DFT results

With r2SCAN+rVV10, we obtain for a 2D slab of Fe2Ga2S5 (space group P-3m1) (1 layer) (remark: not the ground state) a largest spin moment on one atom of 3.566 μB. With r2SCAN+SOC, we obtain for ordered Ga1.5Al0.5NAs (space group Pm) a density of states within about 0.4 eV of the Fermi level of 0.100 states/eV per atom. With rev-vdW-DF2, we obtain for TiZnGa (space group P-6m2) a density of states within about 0.2 eV of the Fermi level of 0.432 states/eV per atom and a mean Fermi velocity of 3.438 10⁵ m/s. With PBEsol, we obtain for Hf_{W} (site 3 of 3) in Ti5W3C4 (space group R3m) (1 in 12) (remark: doubtful: the average over energy may be far from the value at the Fermi level itself, and can even change the other way) a density of states within about 0.4 eV of the Fermi level of 0.660 states/eV per atom.